clean Cu(111), surface Cu atom (bonded to 9 Cu, and to Cl of the adsorbate; level with the adsorbate-free surface's top heavy atom; one of 9 alike) beside the adsorbed product of the step MoCl3* → MoCl2* + Cl* (earlier: MoCl5 dissociates at its bond to Cl, then the fragment gives Cl to the face), coverage 1.14 per nm² / PBEsol ΔSCF on r²SCAN+rVV10 geometries (remark: its lab check passed, but had no case like this; the product may have lower forms) / Fermi-referenced Cu 2p3/2 XPS binding energy calibrated to a single measured peak: 932.64 eV / copper 2p3/2 core-electron binding energy shift (ΔCEBE) from the same level in the substrate: -0.17 eV